Computed values

We ran r2SCAN on InGaZnO4 (R3m) with Tl on 11.1% of the Ga sites (1.4×10²¹ cm⁻³) (crystal with Ga and Zn in separate layers, periodic array of neutral dopants, at the undoped r2SCAN lattice, no spin-orbit coupling) (remark: not checked against measurements) and found that its dopant scattering potential for electrons (rms matrix element times cell volume, between states 0.73 Å⁻¹ apart and 1.51 eV from the band edge) is 170 eV Å³.

We ran LAK on r2SCAN geometries on O-doped GaN (P63mc, 1.39% of N sites substituted, 6.1×10²⁰ cm⁻³) (periodic neutral impurities, r2SCAN lattice of the undoped host, spin-orbit coupling neglected) (remark: not checked against measurements) and found that its dopant scattering potential for electrons (rms matrix element times cell volume, between states 0.40 Å⁻¹ apart and 0.65 eV from the band edge) is 160 eV Å³.

When 4H-SiC:N (P63mc, [N] = 1.0×10²¹ cm⁻³, 2.08% of C sites) (periodically repeated neutral dopants, k site coordinated by 4 Si, r2SCAN lattice constants of the pristine host, site symmetry 3m, no SOC) is calculated with HSE06 on r2SCAN geometries (remark: not checked against measurements; another form is close in energy, and other methods may prefer it), the dopant scattering potential for electrons (rms matrix element times cell volume, between states 1.18 Å⁻¹ apart and 0.00 eV from the band edge) is 68 eV Å³.

When Sn-substituted SiGe (F-43m, 3.12% Sn occupancy on the Ge site, 7.3×10²⁰ cm⁻³) (ordered alloy, neutral dopants in a periodic supercell, undoped r2SCAN lattice parameters, without SOC) is calculated with HSE06 on r2SCAN geometries (remark: not checked against measurements), the dopant scattering potential for electrons (rms matrix element times cell volume, between states 0.57 Å⁻¹ apart and 0.04 eV from the band edge) is 12 eV Å³.

When GaN (P63mc) with Sn on 2.78% of the Ga sites (1.2×10²¹ cm⁻³) (periodic array of neutral dopants, at the undoped r2SCAN lattice, no spin-orbit coupling) is calculated with r2SCAN (remark: not checked against measurements), the dopant scattering potential for electrons (rms matrix element times cell volume, between states 0.61 Å⁻¹ apart and 1.21 eV from the band edge) is 140 eV Å³.

We ran HSE06 on r2SCAN geometries on Si (Fd-3m) with Sn on 3.12% of the Si sites (1.5×10²¹ cm⁻³) (periodic array of neutral dopants, at the undoped r2SCAN lattice, no spin-orbit coupling) (remark: not checked against measurements) and found that its dopant scattering potential for electrons (rms matrix element times cell volume, between states 1.15 Å⁻¹ apart and 0.13 eV from the band edge) is 15 eV Å³.

We ran HSE06 on r2SCAN geometries on In2O3:Lu (Ia-3, [Lu] = 9.5×10²⁰ cm⁻³, 3.12% of In sites) (neutral dopants periodically arranged on sites of symmetry 2 with 6-fold oxygen coordination, undoped lattice constants from r2SCAN, SOC omitted) (remark: not checked against measurements; another form is close in energy, and other methods may prefer it) and found that its dopant scattering potential for electrons (rms matrix element times cell volume, between states 0.62 Å⁻¹ apart and 1.21 eV from the band edge) is 47 eV Å³.

When germanium (space group Fd-3m) substitutionally doped with carbon to 8.1×10²⁰ atoms/cm³ (1.85 atomic percent) (periodically doped with neutral impurities, r2SCAN cell parameters from before doping, excluding SOC, CB edge read at the L point) is calculated with TASK on r2SCAN geometries (remark: not checked against measurements; the doped cell is a semimetal), the dopant scattering potential for electrons (rms matrix element times cell volume, between states 0.64 Å⁻¹ apart and 0.25 eV from the band edge) is 110 eV Å³.

We ran r2SCAN on GaAs:Bi (F-43m, [Bi] = 1.4×10²¹ cm⁻³, 6.25% of the As sublattice) (periodic neutral impurities, r2SCAN lattice of the undoped host, spin-orbit coupling neglected) (remark: not checked against measurements) and found that its dopant scattering potential for electrons (rms matrix element times cell volume, between states 1.11 Å⁻¹ apart and 0.41 eV from the band edge) is 26 eV Å³.

We ran LAK on r2SCAN geometries on β-Ga2O3 (C2/m) with Lu on 8.33% of the Ga sites (3.2×10²¹ cm⁻³) (periodic array of neutral dopants, site beside 6 O, at the undoped r2SCAN lattice, no spin-orbit coupling) (remark: not checked against measurements) and found that its dopant scattering potential for electrons (rms matrix element times cell volume, between states 0.87 Å⁻¹ apart and 1.74 eV from the band edge) is 24 eV Å³.

We ran r2SCAN on substitutional Ge_(1−x)Te_x (Fd-3m, x = 3.12%, [Te] = 1.4×10²¹ cm⁻³) (periodically doped with neutral impurities, r2SCAN cell parameters from before doping, excluding SOC, CB edge read at the L point) (remark: not checked against measurements) and found that its dopant scattering potential for electrons (rms matrix element times cell volume, between states 1.11 Å⁻¹ apart and 0.03 eV from the band edge) is 70 eV Å³.

We ran r2SCAN on ZnO (P63mc) with Nb on 2.78% of the Zn sites (1.2×10²¹ cm⁻³) (periodic array of neutral dopants, at the undoped r2SCAN lattice, site symmetry m, no spin-orbit coupling) (remark: not checked against measurements; another form is close in energy, and other methods may prefer it; dopant states pin the Fermi level, so the carrier count is an estimate) and found that its dopant scattering potential for electrons (rms matrix element times cell volume, between states 0.60 Å⁻¹ apart and 1.05 eV from the band edge) is 16 eV Å³.